DFT results

At the DD-r²SCAN level, a substitutional In impurity (InSi) in diamond cubic silicon (lowest-energy structure taken separately for each charge) shows a lowest principal value of the force dipole tensor at defect charge q = 0 (positive when it dilates the crystal) of 2.3 eV, an intermediate eigenvalue of the elastic dipole tensor in charge state 0 (positive for lattice expansion) of 9.8 eV and an elastic dipole tensor, max. principal value (q = 0, > 0 for expansion) of 9.8 eV.
At the ωB97M-V//ωB97X-D3(BJ) level, gaseous MoF3Cl2 (name: dichlorotrifluoromolybdenum) shows an energy change on structural relaxation of the cation after vertical ionization of -0.45 eV and a negative-ion energy change on relaxing from the neutral's geometry of -0.51 eV.
At the PBE0-D3(BJ)//ωB97X-D3(BJ) level, the gas-phase dissociative ionization e⁻ + GaCl(NEtMe) → GaCl⁺ + NEtMe + 2 e⁻ (remark: not checked against measurements) shows a thermochemical reaction threshold ΔE(0 K) of 10.63 eV.
At the ωB97X-D3(BJ) level, the protonolysis channel of the gas-phase Rh(CH2CHCH2)3 + (CH3)2NNH2 reaction leading to Rh(CH3N(CH3)NH)(CH2CHCH2)2 + CH3CHCH2 shows a 298 K reaction entropy at 1 bar of -2.6 J/(mol K) and a ΔZPE_rxn of -2.5 kJ mol⁻¹.
At the HSE06-D3//r²SCAN+rVV10 level, H2S on an unpassivated Si0.5Ge0.5(100) film surface, buckled dimers, primitive (2×2) reconstruction (adsorbed as the whole molecule, 0.82 per square nanometre) (remark: the same calculation in r2SCAN+rVV10 missed its lab check; one random arrangement of the alloy; at best metastable, as a reacted form is lower in r2SCAN+rVV10) shows a binding energy to the surface (negative if bound) of -1.04 eV.
At the transition-state theory on ωB97M-V//r²SCAN+rVV10 level, the reaction [C2H3O2]* + MoO2Cl2 → Cl* + [C2H3O2]MoO2Cl* at a full inhibitor layer of acetic acid (bound by AcOH + OH* → C2H3O2* + H2O; 4.5 per nm²), less one molecule per cell, on hydroxylated (-111) surface of monoclinic ZrO2, with 4.5 bridging OH groups per nm² (surface cell area 1.33 nm², p = 10 Pa) (remark: not checked against measurements; from a constrained structure, not a true saddle; in the adsorbed product the ligand only bridges to the surface; the constraint may raise the top; the product can fall back, so it assumes a further step that takes 1 s; with estimated vibrations) shows a log10 of net reaction events per site per second at 250 °C, disregarding competing reactions of -14.3, a log10 of net reaction events per site per second at 400 °C, disregarding competing reactions of -11.1 and a log10 of net reaction events per site per second at 550 °C, disregarding competing reactions of -10.1.
According to ωB97M-V//ωB97X-D3(BJ), the gas-phase dissociation ZrCl3(OSiH3)⁺ → ZrCl3 + SiH3O⁺ (rearranged) (remark: not checked against measurements) has a D(0 K) of 0.91 eV.
At the ωB97X-D3(BJ) level, gaseous Ta(NtBu)(NMe2) (name: (tert-butylimido)(dimethylamido)tantalum) shows a shortest distance from the central tantalum atom to a ligand nitrogen atom of 1.743 angstrom, a maximum Ta–N distance (central atom to ligand) of 1.943 angstrom and a nitrogen–tantalum–nitrogen angle of 108 °.
At the r²SCAN+rVV10 level, non-polar orthorhombic (Pbcn) HfO2 with uncompensated vacancies on 1.56% of the O sites (pseudomorphic to the polar phase's (001) plane biaxially strained by -2%, adopting its own minimum-energy orientation, Hf32O63 cell) shows a cell volume divided by the number of cation sites of 35.96 Å^3 and a σ∥ (mean in-plane stress, tensile positive) of -2.5 GPa.
At the a collision-limit estimate on ωB97M(2)//PBE0-D3(BJ) level, the gas-phase reaction Cr(CO)5(N2) → Cr(CO)5 + N2 (remark: not checked against measurements) shows a log10 of the upper limit to the high-pressure-limit rate constant (s⁻¹) at 200 °C of 6.7, a log10 of the upper limit to the high-pressure-limit rate constant (s⁻¹) at 300 °C of 8.6 and a log10 of the upper limit to the high-pressure-limit rate constant (s⁻¹) at 400 °C of 9.9.
At the r²SCAN level, diffusion of interstitial Au in baddeleyite-type hafnium dioxide (path: the lowest for long-range travel, charge +3) (remark: not checked against measurements) shows a migration barrier of 3.84 eV.
According to r²SCAN, In at the Ta position (InTa) in θ-tantalum mononitride (remark: not checked against measurements) has a relaxation volume of 4.4 Å^3, a slope of the defect formation energy versus biaxial strain in the (001) plane (tensile positive) of -133 meV/% and a ∂E_form/∂ε for [100] uniaxial loading with free lateral relaxation, tensile strain positive of -47 meV/%.